Task: estimate the r²SCAN result for MgCdZn2S4 [I-42m] (-1.5% uniaxial deformation along [110]).
Answer: εs 8.1

Task: estimate the PBEsol result for Mg2Zn2SSe3 [P3m1].
Answer: εs 8.8

Q: What does PBEsol give for LaLu3O6 [Pmn21] (+1% biaxial strain in the (100) plane)?
A: The εs is 27.3.

Q: What does PBEsol give for AuRhO2 [P63/mmc] (remark: doubtful)?
A: The εs is 17.0.

Q: What does PBEsol give for CsAuS3 [C2/c]?
A: The εs is 8.9.

Q: What does PBEsol give for SrYAgSe3 [Cmcm]?
A: The εs is 18.0.

Q: What does PBEsol give for YIn2GaN4 [Pm] (remark: doubtful)?
A: The εs is 13.4.

Q: What does PBEsol give for K4Pd2TeSe3 [Cm] (remark: doubtful)?
A: The εs is 11.3.

Task: estimate the r²SCAN result for Tl3PO4 [P63].
Answer: εs 13.0

Q: What does PBEsol give for BaAgBiS3 [P2_1/m] (remark: doubtful)?
A: The εs is 31.7.

Q: What does PBEsol give for LiNbO3-type MgTiO3 [R3c]?
A: The εs is 23.4.
In experiments on MgTiO3 (R-3), the static permittivity is 17 (ceramic, at 1 MHz).

Task: estimate the r²SCAN result for paraelectric barium monoaluminate.
Answer: εs 12.7

Task: estimate the PBEsol result for NaBaSF [P4/nmm] (+3.6% strain along [001], no Poisson relaxation).
Answer: εs 13.7

Q: What does PBEsol give for NaAg3TiSe4 [P-43m]?
A: The εs is 8.1.

Task: estimate the r2SCAN+D3(BJ) result for MgCu2HfTe4 [I-42m] (ε_biax = -3% in the (001) plane) (remark: doubtful).
Answer: εs 10.9

Task: estimate the r²SCAN result for Bi6WO12 [R-3] (remark: doubtful: two programs disagree under PBEsol).
Answer: εs 51.1

Q: What does PBEsol give for CaMg2H6 [P4/mmm]?
A: The εs is 12.9.

Q: What does PBEsol give for Na2La2SeS3 [Cm]?
A: The εs is 14.6.

Q: What does PBEsol give for 27R-SiC [R3m] (-1.6% biaxial strain in the (0001) plane)?
A: The εs is 10.5.
In the lab, unstrained SiC (phase not stated) shows a static permittivity of 10.03.

Q: What does r2SCAN+D3(BJ)-ATM give for gallium orthophosphate [C222_1]?
A: The εs is 4.8.
Measurements on GaPO4 (alpha-quartz type, P3121) find a static permittivity of 6.1 (single crystal, in the basal plane, 298 K, unclamped, at 1 kHz).

Q: What does PBEsol give for LiBSe2 [I-42d]?
A: The εs is 8.5.

Task: estimate the r²SCAN result for NaGeCl3 [R3c] (ε_biax = +1.5% in the (0001) plane).
Answer: εs 4.6

Task: estimate the r2SCAN+D3(BJ)-ATM result for RbCsAuBi [Ama2] (remark: doubtful).
Answer: εs 11.9

Q: What does r²SCAN give for Mg2ZnCdPt2O8 [Imm2]?
A: The εs is 9.8.

Task: estimate the PBEsol result for InGa2P3 [Cmc2_1] (remark: doubtful).
Answer: εs 12.9

Q: What does r²SCAN give for K2NaLiSe2 [P-4m2]?
A: The εs is 9.0.

Task: estimate the PBEsol result for MgZn7S4O4 [Cm] (remark: doubtful).
Answer: εs 10.2

Q: What does r²SCAN give for chalcopyrite-type CuPN2 (ε_biax = -2.4% in the (110) plane, all other strains zero)?
A: The εs is 9.9.

Q: What does PBEsol give for LiCuHfBr6 [R3]?
A: The εs is 7.9.

Q: What does PBEsol give for barium hexafluorostannate [R-3m] (+2% uniaxial deformation along [11-20])?
A: The εs is 11.1.

Q: What does PBEsol give for MgZnSiO4 [Imma]?
A: The εs is 10.8.

Q: What does PBEsol give for RaTe3 [P-42_1m] (remark: doubtful)?
A: The εs is 53.3.